{"formula": "intermetallic Ta₅Co", "sg": "Cmmm", "case": "(010) surface plane, 13.3 Å thick film", "xc": "N12", "density of states within about 0.2 eV of the Fermi level [states/eV per atom]": 1.083}